We ran PET-OMat-S (machine-learned potential) on CdPbSSe (space group R3m) (at 2 GPa) (remark: without LO-TO splitting) and found that its top optical phonon is 209 cm-1.